Calculated properties

## Cd3ZnS3Se (Cm), (010) surface, 8.1 Å film
SevenNet-l3i5+D3(BJ) (machine-learned potential) results
specific surface energy: 0.46 J/m²

## Mg2LaSi2 (I4/mmm, tetragonal), neutral La-on-Mg antisite defect, 25-atom cell, from the pure elements
LDA results
remark: doubtful: it includes the strain energy of another functional's geometry
defect formation enthalpy ΔH_f: 0.59 eV

## CsSrSbBr6 (P312, trigonal)
HSE06 results
mean atomic volume: 45.2 Å³ per atom

## TaAl6, (101)-oriented slab, about 8 Å thick ({771} on the underlying cubic axes), with In for the outermost Al
HSE06 results
electronic density of states near the Fermi level (within about 0.2 eV): 0.457 states/eV per atom

## Sr3Tl6As4P2 (P-1, triclinic)
PET-OMAD-S (machine-learned potential) results
transverse sound velocity v_t of the polycrystalline aggregate: 1.806 km s⁻¹
θ_D from elastic constants: 195.4 K

## LaRuIn4, (001)-oriented slab, about 15 Å thick (on the ordered crystal's own axes), with Sn for the outermost In
MS-PBEl results
work function: 3.17 eV

## Ca2GeS4 (Fddd, orthorhombic)
PBEsol results
E_f: -1.39 eV per atom

## CaYAgS3 (P21/m, monoclinic), (100) surface plane, 14.6 Å film
HSE06 results
specific surface energy: 0.84 J/m²